DFT results

[HSE06] Ag2Cu5(11-20) (R-3m), film 5.3 angstroms in thickness (remark: doubtful: it includes the strain energy of another functional's geometry): γ_surf = 1.2 J/m2
[r²SCAN] Al2CuRu(110) (Fm-3m), film 4.2 angstroms in thickness: γ_surf = 1.7 J/m2
[rigid-ion Morse (force field)] O4SiSr2(010) (Fddd), film 5.1 angstroms in thickness: γ_surf = 0.7 J/m2
[PBEsol] Lu2Te3(11-20) (R-3), film 14.6 angstroms in thickness: γ_surf = 0.6 J/m2
[vdW-DF2] Ge2Lu2O7(110) (C2/m), film 5.4 angstroms in thickness (remark: doubtful: it includes the strain energy of another functional's geometry): γ_surf = 1.1 J/m2
[HSE06] CoFe(110) (Pm-3m), film 9.9 angstroms in thickness (remark: doubtful: it includes the strain energy of another functional's geometry): γ_surf = 2.7 J/m2
[LDA] RbMoPO5Cl (P4/nmm), (100) surface, 6.5 Å film (remark: doubtful: it includes the strain energy of another functional's geometry): γ_surf = 0.3 J/m2
[HISS] Ba2NiRh(11-20) (R3m), film 4.2 angstroms in thickness (remark: doubtful: it includes the strain energy of another functional's geometry): γ_surf = 0.3 J/m2